Calculated properties

hexagonal GaScY (#189) was studied in r²SCAN, where its interband ε2 (0.5 eV) equals 35, its interband ε2 (0.75 eV) equals 27, its interband ε2 (1 eV) equals 21, its interband ε2 (1.25 eV) equals 21, its interband ε2 (1.5 eV) equals 24 and its interband ε2 (2 eV) equals 18.

Within r2SCAN+U, triclinic Nb4MnO12 (#1) is found to have a Neel temperature of 3.3 K, a mean field temperature of 6.0 K, a Curie Weiss temperature of -6.5 K, a magnon bandwidth of 1.1 meV, a fastest magnon speed of 0.66 km/s and a slowest magnon speed of 0.23 km/s.